Computed values

Q: What does r2SCAN+rVV10 give for Sr6Sn2NF (Fm-3m)?
A: The ΔHf is -1.4 eV atom⁻¹.

Task: estimate the r2SCAN+rVV10 result for PbS3 (Aea2).
Answer: ΔHf -0.3 eV atom⁻¹

Task: estimate the DFT-r2SCAN result for sodium aluminum hydride (I4_1/a).
Answer: ΔHf -0.2 eV atom⁻¹
Experimentally, it has a formation enthalpy of -115.5 kJ/mol (298 K).

Task: estimate the DFT-r2SCAN result for CaLaMgTaO6 (Pc).
Answer: ΔHf -3.4 eV atom⁻¹

Task: estimate the DFT-r2SCAN result for CaAgBi (P6_3mc).
Answer: ΔHf -0.7 eV atom⁻¹

Task: estimate the DFT-r2SCAN result for NaCa2 (P4/nmm).
Answer: ΔHf 0.0 eV atom⁻¹

Task: estimate the DFT-r2SCAN result for AgPSe3 (C2/m).
Answer: ΔHf -0.1 eV atom⁻¹

Q: What does r2SCAN+rVV10 give for ZnIn2Te4 (I-4)?
A: The ΔHf is -0.5 eV atom⁻¹.

Task: estimate the DFT-r2SCAN result for Cs2Te2 (P6_3/mmc).
Answer: ΔHf -1.1 eV atom⁻¹

Q: What does r2SCAN+rVV10 give for NaZn2GaTe4 (I-42m)?
A: The ΔHf is -0.6 eV atom⁻¹.

Q: What does DFT-r2SCAN give for ZrAl2Ge (I4/mmm)?
A: The ΔHf is -0.5 eV atom⁻¹.

Q: What does DFT-r2SCAN give for Fe3Ga3Ge2 (P-1)?
A: The ΔHf is 0.1 eV atom⁻¹.

Q: What does DFT-r2SCAN give for Sr2TiRuO6 (P4/mmm)?
A: The ΔHf is -2.8 eV atom⁻¹.

Task: estimate the DFT-r2SCAN result for Ni6SiB (P4/mmm).
Answer: ΔHf -0.2 eV atom⁻¹

Task: estimate the DFT-r2SCAN result for K3Mg2H7 (I4/mmm).
Answer: ΔHf -0.4 eV atom⁻¹

Task: estimate the r2SCAN+rVV10 result for OsPS (P2_1/c).
Answer: ΔHf -0.6 eV atom⁻¹

Task: estimate the DFT-r2SCAN result for Nb2RuB2 (P4/mnc).
Answer: ΔHf -0.7 eV atom⁻¹

Task: estimate the DFT-r2SCAN result for Hf5Ge3 (P6_3/mcm).
Answer: ΔHf -0.7 eV atom⁻¹

Q: What does r2SCAN+rVV10 give for Rb2LiSb (Cmcm)?
A: The ΔHf is -0.6 eV atom⁻¹.

Q: What does DFT-r2SCAN give for L12 Ni3Ge?
A: The ΔHf is -0.2 eV atom⁻¹.
When it is measured, the formation enthalpy is -117 kJ/mol.

Task: estimate the DFT-HSE06 result for Na2NiSn3O8 (R3m).
Answer: ΔHf -1.6 eV atom⁻¹

Task: estimate the r2SCAN+rVV10 result for ordered GeTe0.75Se0.25 (P2/c).
Answer: ΔHf -0.1 eV atom⁻¹

Task: estimate the DFT-r2SCAN result for Fe3B4 (Immm).
Answer: ΔHf -0.2 eV atom⁻¹

Q: What does DFT-r2SCAN give for ScTi3N4 (R-3m)?
A: The ΔHf is -2.0 eV atom⁻¹.